{"formula": "monoclinic GeIrTe", "sg": "No. 14", "xc": "r²SCAN", "m_e* [mₑ]": 0.50}